Within HSE, a Sc_Ga-Nᵢ pair in wurtzite GaN [#186] (charge +1, spin 1, about Cs symmetry, nucleus: N with 1 N at 1.26 Å, 1 Ga at 1.93 Å and 1 Sc at 2.12 Å, part of the defect and with the most spin) is found to have a ¹⁴N principal hyperfine coupling constant (smallest in magnitude) of -12.2 MHz, a ¹⁴N principal hyperfine coupling constant (middle by magnitude) of 13.0 MHz, a largest-magnitude principal component of the nitrogen-14 hyperfine interaction of 34.3 MHz and a core-polarization correction to the ¹⁴N Fermi-contact hyperfine coupling of -23.0 MHz. Within HSE, Ru_Al in 2H-AlN (charge +2, spin 1/2, about Cs symmetry, nucleus: N with 1 Ru at 1.86 Å and 3 Al at 1.96 to 2.01 Å, 1.86 Å from the atom with the most spin) is found to have a ¹⁴N principal hyperfine coupling constant (smallest in magnitude) of -4.35 MHz, a ¹⁴N principal hyperfine coupling constant (middle by magnitude) of -5.78 MHz, a largest-magnitude principal component of the nitrogen-14 hyperfine interaction of 12.3 MHz and a core-polarization correction to the ¹⁴N Fermi-contact hyperfine coupling of -4.62 MHz. Within HSE, Re on Si's site in beta-Si3N4 [P63/m] (charge 0, spin 1/2, about Cs symmetry, nucleus: N with 2 Si at 1.72 Å and 1 Re at 2.04 Å, 2.04 Å from the atom with the most spin) is found to have a ¹⁴N principal hyperfine coupling constant (smallest in magnitude) of -4.77 MHz, a ¹⁴N principal hyperfine coupling constant (middle by magnitude) of -6.92 MHz, a largest-magnitude principal component of the nitrogen-14 hyperfine interaction of -8.09 MHz and a core-polarization correction to the ¹⁴N Fermi-contact hyperfine coupling of -0.18 MHz. Within HSE, a Si_B-V_N pair in h-BN [#194] (at the measured lattice, charge +1, spin 1/2, about C2 symmetry, nucleus: N with 3 B at 1.41 to 1.45 Å, 1.41 Å from the atom with the most spin, mean of 2 alike) is found to have a ¹⁴N principal hyperfine coupling constant (smallest in magnitude) of 10.5 MHz, a ¹⁴N principal hyperfine coupling constant (middle by magnitude) of 11.7 MHz, a largest-magnitude principal component of the nitrogen-14 hyperfine interaction of 18.4 MHz and a core-polarization correction to the ¹⁴N Fermi-contact hyperfine coupling of -1.34 MHz.